Calculated properties

trigonal Cd$_{4}$Hg$_{2}$S$_{5}$Se (P3m1)
functional: LDA
enthalpy of formation: -0.56 eV/atom

monoclinic GeN$_{4}$Sn$_{2}$ (P2$_{1}$/m)
functional: PBEsol
calculated band gap E$_{g}$: 0.34 eV